Calculated properties

DFT (LDA) run on PdSr in Cmcm finished: E_form = -0.57 eV atom⁻¹